Simulation summary

Compound & Space group & System & Method & Remark & Result & measured \\
\hline
cubic TiRh7 & Fm-3m, No. 225 & +3% (001) biaxial strain, out-of-plane dimension fixed & r²SCAN & - & frequency of the lowest Γ-point optical mode (negative values denote imaginary frequencies) 99.26 cm⁻¹ & - \\
BaMgPO4F & C2/c & - & PBEsol0 & - & bulk modulus 94 GPa & - \\
BeB2C2 & Pnnm & - & AM05 & - & calculated lowest direct band-gap energy E_dir 1.523 eV & - \\
Ag2B & P-3m1 & - & LDA & - & heat of formation 0.3 eV/atom & - \\
tetragonal Ga2AlNAs2 & I-4m2, No. 119 & pressurized to 10 GPa & PBEsol & - & frequency of the lowest Γ-point optical mode (negative values denote imaginary frequencies) 51.06 cm⁻¹ & - \\
rhombohedral Ga2B2As3Sb & R3m, No. 160 & - & r²SCAN & doubtful: the gap is so narrow that the bands may be inverted & mh* (harmonic average over directions) 0.151 m_e & - \\
orthorhombic ordered Cd0.25Mg0.75Te0.25S0.25Se0.5 & Amm2, No. 38 & - & LDA & - & V/N 27 Å3/atom & - \\
orthorhombic Ti3MoW2Ge2Si & Amm2, No. 38 & - & PBEsol & - & heat of formation -0.5 eV/atom & - \\
monoclinic BaPtAs2O8 & C2/m, No. 12 & - & PBEsol & - & V/N 14 Å3/atom & - \\
cubic Pd4SnBi & F-43m, No. 216 & - & HISS & - & calculated bandgap 0.0 eV & - \\
cubic Sr2AuP & Fm-3m, No. 225 & - & PBEsol & - & calculated bandgap 0.5 eV & - \\
tetragonal BaAl2Ga2 & I4/mmm, No. 139 & fixed BaAl2Sn2 cell & TM & doubtful: the cell isn't fully relaxed & electronic density of states near the Fermi level (within about 0.2 eV) 0.432 states/eV per atom & - \\
tetragonal NaSrP & P4/nmm, No. 129 & - & PBEsol & - & bulk modulus 26 GPa & - \\
tetragonal zircon BiVO4 & I4_1/amd, No. 141 & - & MACE-MPA-0 (machine-learned potential) & - & frequency of the lowest Γ-point optical mode (negative values denote imaginary frequencies) 73.02 cm⁻¹ & - \\
monoclinic CsKO2Cl & Cm, No. 8 & - & LAK & - & calculated bandgap 0.0 eV & - \\
tetragonal SnPbTe2 & P4/mmm, No. 123 & - & PBE0 & - & calculated bandgap 1.1 eV & - \\
rhombohedral CaI2 & R-3m, No. 166 & - & HSE06+D3(BJ) & - & calculated bandgap 4.4 eV & CaI2 (P-3m1): band gap 6.0 eV \\
TeAsBr & P3m1 & - & r2SCAN+D3(BJ) & - & a-axis length 3.937 Å; c-axis lattice parameter 6.404 Å; mass density 5.456 g/cm3; mean NN distance 2.809 Å & - \\
rhombohedral ordered BaSe0.5Te0.5 & R3m, No. 160 & - & PET-OMat-S (machine-learned potential) & - & V/N 41 Å3/atom & - \\
Cs4Ba3SrAs2Sb2 & Fmm2 & - & PBEsol & - & heat of formation -0.8 eV/atom & - \\
TaAu5 & C2/m & +1.5% biaxial strain in the (001) plane & EAM (force field) & doubtful: it relaxed to a cell whose proportions differ from the given one's by over 8% & V/N 18 Å3/atom & - \\
triclinic Al6N2P2SbAs & P1, No. 1 & - & PBEsol & - & V/N 18 Å3/atom & - \\
tetragonal ordered SrMgSi0.5Ge0.5 & P4mm, No. 99 & - & HSE06 & doubtful: it includes the strain energy of another functional's geometry & heat of formation -0.5 eV/atom & - \\
monoclinic Ba4CuPdO6 & C2/m, No. 12 & - & HSE06 & - & V/N 17 Å3/atom & - \\